First-principles data

## Hf(NH$_3$)I$_2$(a) → Hf(NH$_3$)I(a) + I(a) on HfN(100)-Hf/N
harmonic transition-state theory on r²SCAN+rVV10//rev-vdW-DF2 results
remark: the same calculation in rev-vdW-DF2 missed its lab check on barriers; a lower minimum than the products' lies just after the saddle
base-10 logarithm of the per-site reverse rate constant in s⁻¹ at 300 °C and unit coverages: 10.9

## indium phosphide, (Be$_{In}$–O$_{P}$) defect complex, defect charge +2, Cs point symmetry
RPBE at r²SCAN's lattice results
bond length r(Be–O) at the defect centre (64-site cell, one-point Brillouin-zone sampling): 1.509 angstrom

## a-SiO$_2$ surface at a coverage of 4.1 OH/nm², band of the Si-O stretch of OH bonded to Si (mixed with the motion of the slab's own bonds; bend of OH bonded to Si; 5 modes per cell) at the reacting site before the step O-H* + HfCl4 → O-HfCl3* + HCl, cell area 1.5 nm²
rev-vdW-DF2 results
remark: such values missed their lab check in r2SCAN+rVV10; one small patch, and a learned potential made the glass
ω$_{harm}$ (intensity-weighted mean): 942 1/cm

## Ga-Zn-O in the amorphous phase (Ga:Zn at. ratio 2:1), O atom (bonded to 3 Ga; 3.40 Å from the defect) at an O vacancy holding two H (charge 0; as two H on metals; the missing O was bonded to 2 Ga and 2 Zn; nearest metals Zn at 1.7 Å, Ga at 2.0 Å, Ga at 2.2 Å, Zn at 2.4 Å and Zn at 3.5 Å)
r²SCAN results
remark: such values missed their lab check; a learned potential made the glass
¹⁷O quadrupolar coupling constant C_Q: 7.20 MHz
asymmetry parameter η of the electric field gradient tensor: 0.45

## gas-phase formation of SiHClI$_2$ and AlH(CH$_3$)$_2$ from SiH$_2$I$_2$ and Al(CH$_3$)$_2$Cl via ligand exchange
CCSD(T)//ωB97X-D3(BJ) results
remark: not checked against measurements
enthalpy change from reactants to products at 298 K: 86.3 kJ/mol

## fluorinated anatase TiO2(101), with 10.3 F per nm², ligand transfer F* + AlCl(CH3)2 → CH3* + AlFCl(CH3), which hands CH3 to a top Ti atom (originally bonded to 4 O and 2 F), 1.16 nm² cell
transition-state theory on HSE06-D3(BJ)//r²SCAN+rVV10 results
remark: r2SCAN+rVV10 missed its lab check on barriers; a higher saddle may lie on the way; the path was followed in a higher electronic state; the products lie above the transition state
log10 of the rate of passing over the activation barrier in s⁻¹ per available site, gas reactant at 1 Torr, 150 °C: 0.9
log10 of the rate of passing over the activation barrier in s⁻¹ per available site, gas reactant at 1 Torr, 250 °C: 0.5
log10 of the rate of passing over the activation barrier in s⁻¹ per available site, gas reactant at 1 Torr, 350 °C: 0.3

## amorphous LaAlO3, one Ne atom, at one cell's bottleneck, in a ring of 2 Al, 2 La and 4 O atoms, centred 1.15 Å from the nearest atom of the undisturbed glass, closest contact Ne to O 2.33 Å
r²SCAN on r²SCAN+rVV10 geometries results
remark: not checked against measurements; a learned potential made the glass; bonds of the glass change; the top is approximate, as no saddle converged
activation energy for permeation, from the gas phase to the top of the easiest path through the glass: 1.95 eV
migration energy E$_m$ (deepest site to the peak of the lowest-barrier path across the glass): 1.47 eV

## molybdenum (Im$\bar{3}$m, cubic), ordered alloy formed by replacing 1 out of every 16 Mo atoms with As, neutral Mo$_{15}$As supercell, space group Pm-3m, uniaxial tension along [100], transverse stresses relaxed
r²SCAN results
true stress in tension at 1% strain: 3.17 GPa
true stress in tension at 2.5% strain: 7.54 GPa
true stress in tension at 5% strain: 13.9 GPa
true stress in tension at 7.5% strain: 18.9 GPa
true stress in tension at 10% strain: 22.8 GPa
true stress in tension at 12.5% strain: 24.8 GPa

## amorphous In-Ga-Zn oxide (In:Ga:Zn = 3:2:1), O atom (bonded to 3 In; 2.13 Å from the defect) at interstitial H (charge +1; as a hydroxyl; nearest metals In at 2.5 Å, In at 2.5 Å, In at 2.6 Å, In at 3.1 Å and Ga at 3.3 Å)
HSE06 on r²SCAN geometries results
remark: such values missed their lab check; a learned potential made the glass
¹⁷O quadrupolar coupling constant C_Q: -5.29 MHz

## an extra F atom in amorphous W2C, in one cell, at the highest saddle of the easiest endless path, with nearby atoms W 2.13, W 2.18, W 2.24, C 2.26, C 2.40, W 2.48, W 2.65, W 2.72 Å away, without zero-point energy
PBEsol on rescaled r²SCAN geometries results
remark: not checked against measurements; a most stable site has a host atom moved to another place, and a lower one may have been missed; for H in metallic glasses such barriers are mostly above the measured ones; a learned potential made the glass
diffusivity activation energy (E$_a$): 2.27 eV

## amorphous Si$_3$N$_4$ surface carrying 4.3 × 10¹⁴ NH$_2$/cm² and 4.3 × 10¹⁴ NH/cm², band of the N-H stretch of NH bonded to Hf and Si (one mode per cell) at the reacting site after the step N-H* + Hf(NMe2)4 → N-Hf(NMe2)3* + HNMe2, cell area 1.2 nm²
rev-vdW-DF2 results
remark: such values missed their lab check in r2SCAN+rVV10; one small patch, and a learned potential made the glass; the product may have lower forms
vibrational frequency in the harmonic approximation: 3361 1/cm

## Ga-Zn-O in the amorphous phase (Ga:Zn at. ratio 1:5), Zn atom (with a share of the trapped electrons; neighbours O at 1.97, 2.00 and 2.00 Å; nearest metal Zn at 2.35 Å; 4.81 Å from the defect) at interstitial H (charge -1; as a hydroxyl; nearest metals Zn at 2.4 Å, Zn at 2.5 Å, Zn at 2.6 Å, Zn at 2.6 Å and Zn at 2.8 Å)
HSE06 ΔSCF on r²SCAN geometries results
remark: not checked against measurements; a learned potential made the glass; it may ionize in a larger cell; metals trap two of the electrons, and in HSE06 such forms are almost never as stable as charge +1; includes a lasting rearrangement of the glass; without the cell's charged background, about 0.2 eV higher per unit of positive charge
Zn 2p XPS binding energy shift vs. the mean over Zn atoms in the defect-free film: -0.42 eV

## reaction Ni(iPr-dad)2(g) + 2 H2(g) + 2 SiH4(g) → NiSi2(s) + 8 C2H4(g) + 4 NH3(g), iPr-dad: 1,4-diisopropyl-1,4-diazabutadiene
RPBE//rev-vdW-DF2 results
remark: this method missed its lab check, putting depositions too far uphill
ΔE$_{rxn}$ (electronic): -1.05 eV
ΔG at 200 °C with each gas at 1 bar: -6.61 eV
ΔG at 300 °C with each gas at 1 bar: -7.83 eV
ΔG at 400 °C with each gas at 1 bar: -9.02 eV

## hexagonal tantalum nitride (P$\bar{6}$m2, hexagonal), WC prototype, [0001] compression, all other stresses zero
r²SCAN results
remark: past the first instability in r2SCAN
transverse strain perpendicular to the loading direction and to [2$\bar{1}$$\bar{1}$0] at 20% compressive strain: 5.3 %

## cubic diamond (carbon), (Ge$_{C}$–S$_{C}$) defect complex, charge -1, spin 1/2, about Cs symmetry, nucleus: C with 3 C at 1.50 Å and 1 S at 1.97 Å, with the most spin
PBEsol on HSE06 geometries results
isotropic HFCC for ¹³C: 154 MHz
¹³C anisotropic hyperfine parameter b (A∥ = a + 2b): 30.1 MHz
net unpaired spin inside the atomic Voronoi polyhedron: 0.261 electrons

## polar orthorhombic (Pca21) HfO2 with Sc on 3.12% of the cation sites and P on 3.12% of the cation sites, stress-free, one quasi-random Hf30ScPO64 cell, uniform polarization reversal with the polar and spacer layers swapping roles
HSE06 on r²SCAN+rVV10 geometries results
remark: not checked against measurements; may be too low, as this method's own top may lie elsewhere; another path to the same state is lower
activation barrier for ferroelectric switching: 38.8 meV per formula unit

## Hf$_{0.5}$Zr$_{0.5}$O$_2$, tetragonal, S.G. P42/nmc, cation sites 6.25% Ba and 6.25% W, zero stress, one Hf$_{14}$Zr$_{14}$Ba$_2$W$_2$O$_{64}$ special quasirandom structure (SQS)
LDA results
remark: the same calculation in r2SCAN+rVV10 missed its lab check; the tetragonal cell is distorted, and is tetragonal only on average
direction-averaged clamped-strain static permittivity: 36.5
lowest eigenvalue of the clamped static dielectric tensor: 25.4
middle principal static relative permittivity at fixed strain: 40.1
ε$_{max}$^S (static, largest principal value): 44.1

## cleavage of the In–P bond by HF in water for the In(OH)$_2$(H$_2$O)-PH$_2$ cluster model of InP, with 4 extra explicit water molecules and 1 M etchant, route where the new group first attaches to the metal
ωB97M-V/SMD//B3LYP-D4 results
remark: this method missed its lab check; includes the metal's uptake of water; the metal may hold too few waters
free energy of the pre-reaction complex with respect to the isolated reactants at 25 °C: -25.5 kJ/mol
free energy of activation for step 1 (hydrogen transfer) relative to the separate reactants at 25 °C: 44.4 kJ/mol
first-intermediate Gibbs energy relative to separated reactants, bond unbroken and no new group apart from water on the metal at 25 °C: 4.2 kJ/mol
free energy of the second transition state (formation of the In–F bond) relative to the isolated reactants at 25 °C: 34.7 kJ/mol
ΔG(separated reactants → Int2) at 25 °C, with the bond still intact and a new ligand other than water on the metal: -7.2 kJ/mol
Gibbs free energy change from the isolated reactants to transition state 3 (indium–phosphorus bond scission) at 25 °C: -2.5 kJ/mol

## amorphous In-Ga oxide (In:Ga = 1:2), O atom (bonded to 2 In and 2 Ga; 3.52 Å from the defect) at an O vacancy holding two H (charge +2; as one H on metal and a hydroxyl; the missing O was bonded to 1 In and 2 Ga; nearest metals Ga at 1.9 Å, In at 2.2 Å, Ga at 2.5 Å, Ga at 2.8 Å and Ga at 3.6 Å)
r²SCAN results
remark: such values missed their lab check; a learned potential made the glass
¹⁷O quadrupolar coupling constant C_Q: 1.59 MHz
asymmetry parameter η of the electric field gradient tensor: 0.69

## bare C54-TiSi2(001), C atom (in C6H18HfN3; bonded to 3 H and N; C-N 1.45 Å) of reacted HfCp(NMe2)3 (split into C6H18HfN3 (on Si and Ti) and C5H5 (on Ti)), coverage 0.64 per nm²
RPBE ΔSCF on r²SCAN+rVV10 geometries results
remark: its lab check passed, but had no case like this; the thin slab distorts; the surface is metastable, as it has a lower form; other products may be lower; the hole is probably overscreened in this small cell; a charge-transfer final state, so the main line may lie higher
C 1s binding energy (referenced to the Fermi level, calibrated to one measured line): 286.29 eV

## As-vacancy defect close to the HfO$_2$-on-GaAs(001) interface (GaAs termination: Ga), 1.8 Å into the GaAs from interface 1, the upper cation-terminated (001) face of GaAs against HfO$_2$, site bonded to 4 Ga
HISS results
remark: one site in one model; the defect moves or rebonds away from this site; includes a wider rearrangement of the stack; not converged with the cell's size; the same calculation in HSE06 missed its lab check
effective correlation energy U (negative for negative-U behavior), charge state -2: -1.52 eV
effective correlation energy U (negative for negative-U behavior), charge state -3: 2.31 eV

## cubic cobalt (Fm$\bar{3}$m, cubic), under uniaxial tension along [100], all other stress components relaxed
PBEsol results
total magnetisation of a 1-atom cell strained 12.5% in tension: 1.67 μ_B

## (0001) face of ruthenium, initially clean, with 15.9 O per nm² added, one impact of a neutral 25 eV Ar atom, normal-incidence trajectory, lateral offset 0.79 Å from O (1.2 Å above top) and 0.77 Å from Ru (at top), T = 0 K
r²SCAN molecular dynamics results
remark: one trajectory, not a mean
kinetic energy of all atoms neither sputtered nor reflected at the end of the run (487 fs): 6.31 eV
increase in potential energy at the end of the 487 fs run: 6.35 eV
energy dissipated by the damping representing the surrounding solid by the end of the 487 fs run: 8.38 eV

## amorphous In-Ga-Zn-O (In:Ga:Zn = 2:1:3), O atom (bonded to 2 In and 2 Zn; 2.84 Å from the defect) at an O vacancy holding two H (charge +2; as one H on metal and a hydroxyl; the missing O was bonded to 4 In; nearest metals In at 2.2 Å, In at 2.2 Å, In at 2.5 Å, Zn at 3.0 Å and In at 3.1 Å)
HSE06 on r²SCAN geometries results
remark: such values missed their lab check; a learned potential made the glass; includes a lasting rearrangement of the glass
¹⁷O quadrupolar coupling constant C_Q: 1.97 MHz